r2SCAN on r2SCAN+rVV10 geometries gives an N atom (in C8H24N4Ta; bonded to 2 C and Ta; N-C 1.44 to 1.46 Å, N-Ta 2.00 Å; one of 3 alike) of reacted Ta(NMe2)5 (split into C8H24N4Ta (on Ge) and C2H6N (on Ge)) on bare Ge(100), with buckled dimers (p(2×2)) (coverage 0.78 per nm²) (remark: other products may be lower) a Bader charge of N (ground state) of -1.25 e, a Bader charge of N (with the core hole, counting its charge) of -1.20 e and an adsorbate's gain of Bader electrons with the core hole (which overstates the charge transfer) of 0.25.
transition-state theory on r2SCAN+rVV10 gives the reaction Al-O + H2O → Al-OH + H-O of one molecule with one Al-O bond in vitreous LaAlO₃ (at one 1.78 Å bond picked as typical, with the attacked Al bonded to 4 O, and the leaving O to 2 Al and 1 La at angles of 114° and 122° to the bond) (remark: not checked against measurements; a learned potential made the glass; other bonds change too; includes the molecule's move from another atom, where it may react more easily; no tunnelling or back reaction) a log10 of the prefactor in s⁻¹ (including the zero-point term, 25 °C) of 14.5, a log10 of the prefactor in s⁻¹ (including the zero-point term, 400 °C) of 13.6 and a log10 of the prefactor in s⁻¹ (including the zero-point term, 900 °C) of 13.3.
r2SCAN + T-matrix and Boltzmann transport predicts that Ag_{Si} in 4H-silicon carbide (4H polytype, hexagonal (h) Si site, charge -1, 2 unpaired electrons, no free-carrier scattering, 1e20 defects/cm³, 300 K, relaxation-time approximation) (remark: this method missed its lab check on dopants that give free carriers; the defect's scattering is probably a little low; leaves out scattering by the defect's spin or reorientation; may not be converged in the phonon mesh; rough, as its electronic state depends on the k-points; the force constants are rough; sensitive to a small gap between the defect's levels) has a phonon frequency (below which 50% of the heat is carried) of 2.1 THz and a phonon mean free path (below which 50% of the heat is carried) of 520 nm.
DD-r2SCAN predicts that As_{Se} in ZnSe (zinc selenide) (in its lowest form at each charge) (remark: not checked against measurements) has a lowest principal value of the elastic dipole (positive if it expands the crystal) (charge 0) of -2.0 eV, a middle principal value of the elastic dipole (positive if it expands the crystal) (charge 0) of 2.2 eV and a highest principal value of the elastic dipole (positive if it expands the crystal) (charge 0) of 2.2 eV.
binary-encounter-Bethe (BEB) theory on G0W0 levels//ωB97X-D3(BJ) predicts that gaseous [NbCl5]2 (name: niobium pentachloride dimer) (remark: not checked against measurements) has an electron-impact ionization rate coefficient (Maxwellian electrons, kT = 2 eV) of 7.7e-16 m³/s, an electron-impact ionization rate coefficient (Maxwellian electrons, kT = 3 eV) of 7.7e-15 m³/s, an electron-impact ionization rate coefficient (Maxwellian electrons, kT = 5 eV) of 5.6e-14 m³/s and an electron-impact ionization rate coefficient (Maxwellian electrons, kT = 10 eV) of 3e-13 m³/s.
one-shot HSE06 on r2SCAN+rVV10 orbitals and geometries predicts that a freestanding (110)-oriented rutile SnO₂ (P42/mnm) film 4 cation layers thick (2×1 cell, with 2 HF taken up on each face per 43 Å² cell) (remark: not checked against measurements) has a surface energy (mean of both faces, relative to the crystal and free HF at 0 K) of -0.2 J/m2, an energy relative to the bulk rutile (P42/mnm) phase and free HF at 0 K of -64.0 meV per cation and an energy change from the bare film (per HF taken up, negative if favorable) of -1.886 eV.
LAK on r2SCAN geometries gives an O atom (bonded to 3 Ga; 3.50 Å from the defect) at an O vacancy with one H 2.6 Å away (charge -1; as H on metal; the missing O was bonded to 4 Ga; the metals nearest to the vacant site are Ga at 1.5 Å, Ga at 1.8 Å, Ga at 2.3 Å, Ga at 2.3 Å and Ga at 3.3 Å) in amorphous Ga2O3 (remark: such values missed their lab check; a learned potential made the glass; metals trap two of the electrons) a quadrupole coupling C_Q of ¹⁷O of 6.83 MHz.
r²SCAN gives an O atom (bonded to 2 In and 1 Ga; 3.50 Å from the defect) at an O vacancy (charge 0; the missing O was bonded to 1 In and 2 Ga; nearest metals Ga at 1.5 Å, Ga at 1.7 Å, In at 2.2 Å, Ga at 3.5 Å and Ga at 3.6 Å) in amorphous In-Ga oxide (In:Ga = 1:5) (remark: not checked against measurements; a learned potential made the glass; with the core hole its sign may differ) an initial-state O 1s binding-energy shift (relative to its element's mean in the defect-free film) of -0.27 eV and an initial-state O 1s binding-energy shift (relative to the same atom without the defect) of 0.14 eV.
HSE06 ΔSCF on r2SCAN+rVV10 geometries gives an O atom (in C2H3O2; bonded to C, and to In of the surface; accepting an H bond from O) of reacted acetic acid (split into C2H3O2 (on In) and H (on O)) on hydroxylated (111)-oriented slab of bixbyite In₂O₃ with 3.4 bridged OH groups per nm² (coverage 0.56 per nm²) (remark: other products may be lower) a core-level O 1s binding energy (from the vacuum level of the adsorbate-free surface, calibrated to one measured line) of 536.34 eV and a core-level O 1s binding-energy shift (relative to the substrate's own line) of 2.52 eV.
transition-state theory with Eckart tunneling on PBE0-D3(BJ)//ωB97X-D3(BJ) gives the gas-phase oxidative addition Ru(chd)(CO)2 + PH3 → RuH(PH2)(chd)(CO)2 (chd: 1,3-cyclohexadiene) (remark: the same calculation in ωB97M-V missed its lab check on rates; overstated, as the saddle lies below the reactants; may be far slower at low pressure; the pair may be trapped as a complex) a log10 of the rate constant in cm³ molecule⁻¹ s⁻¹ (100 °C, high-pressure limit) of -9.4, a log10 of the rate constant in cm³ molecule⁻¹ s⁻¹ (200 °C, high-pressure limit) of -9.4, a log10 of the rate constant in cm³ molecule⁻¹ s⁻¹ (300 °C, high-pressure limit) of -9.6 and a log10 of the rate constant in cm³ molecule⁻¹ s⁻¹ (400 °C, high-pressure limit) of -10.0.
transition-state theory on HSE06-D3(BJ)//r2SCAN+rVV10 predicts that the ligand transfer F* + SOCl2 → Cl* + SOFCl, which hands Cl to a top La atom (originally bonded to 9 F) on LaF₃(0001) facet (1.33 nm² cell) (remark: r2SCAN+rVV10 missed its lab check on barriers; a lower path may exist) has a log10 of the rate of crossing the barrier in s⁻¹ (from the gas at 1 Torr, per free site, 150 °C) of -11.2, a log10 of the rate of crossing the barrier in s⁻¹ (from the gas at 1 Torr, per free site, 250 °C) of -8.8, a log10 of the rate of crossing the barrier in s⁻¹ (from the gas at 1 Torr, per free site, 350 °C) of -7.2, a log10 of the rate constant of crossing the barrier in s⁻¹ (from the adsorbed state, 150 °C) of -7.7, a log10 of the rate constant of crossing the barrier in s⁻¹ (from the adsorbed state, 250 °C) of -3.8 and a log10 of the rate constant of crossing the barrier in s⁻¹ (from the adsorbed state, 350 °C) of -1.1.
r2SCAN molecular dynamics gives one impact of a neutral 15 eV Ar atom on β-Si₃N₄(0001) (clean, reconstructed surface) (incident along the normal, aimed at a point 0.1 Å from the highest Si atom, on a line that passes 0.10 Å from Si 0.6 Å below the top and 1.66 Å from N at the top, slab at 0 K, depths below the host's highest atom, negative above it) (remark: one trajectory, not a mean) a distance from the projectile to its nearest atom (at 1.3 fs) of 3.60 Å, a distance from the projectile to its nearest atom (at 8.9 fs) of 3.04 Å, a distance from the projectile to its nearest atom (at 16.6 fs) of 2.51 Å, a distance from the projectile to its nearest atom (at 24.8 fs) of 1.88 Å, a distance from the projectile to its nearest atom (at 30.9 fs) of 1.62 Å and a distance from the projectile to its nearest atom (at 47.2 fs) of 2.30 Å.
rev-vdW-DF2//r2SCAN+rVV10 predicts that the reaction Fe(CO)2* + 2 Cl* → Fe vacancy + FeCl2(CO)2(g) at a top Fe atom (originally bonded to 5 Cl) on FeCl₂(101̄4) facet (1.50 nm² cell) (remark: not checked against measurements; includes a rearrangement of the surface; its electronic state is in doubt; the vacancy's form may be peculiar to r2SCAN+rVV10) has a desorption energy of the etch product of 1.16 eV.
DD-r2SCAN predicts that Au on Si's site next to Ga on Si's site in diamond cubic Si (Fd-3m) (net spin 1 μB at charge +1 and 2 μB at charge 0) (remark: the spin is unsure; such values missed their lab check) has a relaxation energy (charge +1, from the geometry of charge 0) of 0.06 eV, a Huang Rhys factor (charge +1, from the geometry of charge 0) of 3.9, an effective phonon energy (charge +1, along the +1/0 configuration coordinate) of 16 meV, a relaxation energy (charge 0, from the geometry of charge +1) of 0.08 eV, a Huang Rhys factor (charge 0, from the geometry of charge +1) of 4.6 and an effective phonon energy (charge 0, along the +1/0 configuration coordinate) of 17 meV.
ωB97M-V/SMD//B3LYP-D4 with 12 explicit outer waters gives the [TiO(C₆H₅NO₂)(H₂O)₄]²⁺ complex in water (octahedral, singlet, ligand bound by 1 carboxyl O, protonated at ring N; ligand, in any protonation state: picolinate) a total intrinsic atomic orbital charge on the outer waters of 0.52 e.
r2SCAN+rVV10 predicts that a 4-atom Zn cluster on Ir(111) (lowest form found, unreacted with the surface) (remark: this method missed its lab check; a larger cell may hold a lower, longer shape) has a binding energy per atom against isolated adatoms (positive if bound) of 0.12 eV, an energy to detach one atom as an isolated adatom of 0.09 eV, an energy per atom relative to the bulk metal of -0.51 eV, a binding energy per atom against free atoms (positive if bound) of 2.19 eV and an energy to split into adsorbed clusters of 2 and 2 atoms of 0.40 eV.